Simulation summary

monoclinic SrMn4(PO4)6 (C2, #5) by r2SCAN+U → volume 12.6 Å³ per atom
rhombohedral Mg2Mn3O8 (R-3m, #166) by DFT (r2SCAN) → bulk modulus 111 GPa
ZnO (zinc oxide) by r2SCAN+rVV10 → density 5.77 g/cm³, energy above competing phases -954 meV/atom, cohesive energy 3.93 eV/atom [measured: density 5.7 g/cm³ (hexagonal, 293 K), cohesive energy 174 kcal/mol]
orthorhombic FeAl (iron monoaluminide) (Imma, #74), (103) surface by DFT (r2SCAN) → surface energy 1.96 J/m²
monoclinic MgZnBeTe3 (Cc, #9) by hybrid DFT (HSE06) → computed least direct gap 3.12 eV, computed band gap with spin-orbit coupling 2.77 eV
tetragonal CsTi2As2O (I4/mcm, #140) by DFT (r2SCAN) (remark: the magnetic order is undecided) → net magnetic moment 0.05 μB per atom
orthorhombic HfSnSe3(101) surface (Pnma, #62) by r2SCAN+rVV10 → surface energy 0.25 J/m²
trigonal Y2ScN3 (P-3m1, #164) by DFT (r2SCAN) → formation energy -1.98 eV per atom
hexagonal BaScGa (P-62m, #189) by DFT (PBEsol) → net magnetic moment 0.00 μB per atom
triclinic Cu16InB15Se16S16 (P1, #1) by r2SCANh → net magnetic moment 0.00 μB per atom
ZnHfN2 (P3m1), (11-20) surface by r2SCAN+rVV10 → surface energy 2.00 J/m²
trigonal Ni3Ga2GeSi3 (P3m1, #156) by DFT (r2SCAN) → bulk modulus 143 GPa